| formula | space group | functional | net magnetic moment μ [μ_B/atom] |
|---|---|---|---|
| monoclinic Sc2Nb2N5H | C2 | r2SCAN meta-GGA | 0.00 |